DFT results

HCOO* → HCO* + O* on Ru(10-11)
functional: optB88-vdW//rev-vdW-DF2
remark: not checked against measurements
reaction energy (each species adsorbed separately): -0.57 eV

amorphous indium gallium zinc oxide with an atomic ratio of In:Ga:Zn = 5:1:6, O atom (bonded to 4 In; 2.67 Å from the defect) at an O vacancy holding two H (charge +2; as one H on metal and a hydroxyl; the missing O was bonded to 3 In; nearest metals In at 2.0 Å, In at 2.3 Å, In at 2.6 Å, In at 2.9 Å and In at 3.3 Å)
functional: r2SCAN meta-GGA
remark: such values missed their lab check; a learned potential made the glass
quadrupole coupling C_Q of ¹⁷O: 2.60 MHz
field-gradient asymmetry η: 0.41

orthorhombic antipolar HfO2 (space group No. 61, Pbca) containing titanium on 6.25% of its cation sites, clamped to the polar phase's (111) plane at +1% biaxial strain, in its own lowest orientation, one quasi-random Hf30Ti2O64 cell
functional: HSE06 on r2SCAN+rVV10 geometries
remark: not checked against measurements
energy relative to the polar Pca21 film: -1.5 meV per formula unit

interstitial H in amorphous InGaZnO4 of low density (5.53 g/cm³), 168-atom sample no. 4, Fermi level at the conduction band minimum, against ½H2
functional: HSE06 (relaxed in HSE06)
remark: a learned potential made the glass; not checked against measurements; corrected for the glass's own relaxation
formation energy at the most stable site (charge +1): -0.94 eV